Computed values

Crystal	Space group	System	Method	Density of states within about 0.2 eV of the Fermi level [states/eV per atom]
4Ha-NbSe₂	-	2D sheet, 2 layers	optB88-vdW	0.879
Ru2Ni2Cu	C2/m	(001) surface, 5.4 Å film	PBEsol	2.217
SnTaSe₄	P2/m, no. 10	2D sheet, 2 layers	r²SCAN	0.384
pyrite-type RhTe₂(001) slab	-	6.4 Å film	PBEsol	0.883